Simulation summary

Ba6GeO10Si (I-42m) by GGA-PBE (remark: doubtful: it includes the strain energy of another functional's geometry) -> alloy formation enthalpy from the I4/mcm parent compounds Ba3GeO5 and Ba3SiO5 2.716 meV/atom